{"compound": "wadeite-type HfRb2Si3O9", "method": "r²SCAN", "shear modulus [GPa]": 49, "Young's modulus [GPa]": 120}